DFT results

| formula | symmetry | method | result |
|---|---|---|---|
| Cu₈PtFe₂ | C2/m, No. 12 | PET-OMat-S (machine-learned potential) | shear modulus (Hill average) 51.16 GPa; Young's modulus (Hill average) 138.0 GPa; Poisson's ratio (Hill average) 0.349; longitudinal speed of sound in a polycrystal 4.681 km/s; transverse speed of sound in a polycrystal 2.256 km/s; elastic Debye temperature 327.6 K |
| Bi4Sb2S9 | Cm | PET-OMat-S+D3(BJ) (machine-learned potential) | shear modulus (Hill average) 19.03 GPa; Young's modulus (Hill average) 48.46 GPa; Poisson's ratio (Hill average) 0.273 |
| AlFe₆Ge₂ | P6̄2m, No. 189 | MACE-MPA-0 (machine-learned potential) | shear modulus (Hill average) 35.00 GPa; Young's modulus (Hill average) 97.46 GPa; elastic constant C11 192.4 GPa; elastic constant C12 141.2 GPa; elastic constant C13 122.4 GPa; elastic constant C33 199.2 GPa |
| MoNb₄ | R3̄m, No. 166 | PET-OMat-S (machine-learned potential) | shear modulus (Hill average) 23.96 GPa; Young's modulus (Hill average) 68.91 GPa; elastic constant C11 218.0 GPa; elastic constant C12 167.9 GPa; elastic constant C13 171.9 GPa; elastic constant C33 204.0 GPa |
| In₃Nb₅ | Cmmm, No. 65 | PET-OMAD-S (machine-learned potential) | shear modulus (Hill average) 52.76 GPa; Young's modulus (Hill average) 140.7 GPa; Poisson's ratio (Hill average) 0.334; longitudinal speed of sound in a polycrystal 4.846 km/s; transverse speed of sound in a polycrystal 2.421 km/s; elastic Debye temperature 304.9 K |
| Nb4Ni3Rh5 | Pm | SevenNet-0 (machine-learned potential) | shear modulus (Hill average) 28.13 GPa; Young's modulus (Hill average) 80.79 GPa; Poisson's ratio (Hill average) 0.436; longitudinal speed of sound in a polycrystal 4.973 km/s; transverse speed of sound in a polycrystal 1.675 km/s; elastic Debye temperature 231.8 K |
| neon (Ne) | Fm3̄m, No. 225 | DFT-LDA | shear modulus (Hill average) 3.63 GPa; Young's modulus (Hill average) 9.60 GPa; elastic constant C11 11.73 GPa; elastic constant C12 7.59 GPa; elastic constant C44 5.28 GPa |
| AlCo₅NbTi | Pmm2, No. 25 | PET-OMat-S (machine-learned potential) | shear modulus (Hill average) 92.04 GPa; Young's modulus (Hill average) 237.3 GPa; Poisson's ratio (Hill average) 0.289; longitudinal speed of sound in a polycrystal 6.297 km/s; transverse speed of sound in a polycrystal 3.431 km/s; elastic Debye temperature 493.9 K |